DFT results

Compound  Case  Theory  Remark  Longest pseudocubic lattice parameter [angstrom]
Sr-substituted HfO2 in the tetragonal P42/nmc structure (6.25% of cation sites, filled layer by layer in adjacent planes normal to the polar phase's c axis) with charge-balancing vacancies on 3.12% of the O sublattice  Hf30Sr2O62 supercell, zero stress  r²SCAN  not checked against measurements; the tetragonal cell is distorted, and is tetragonal only on average  5.167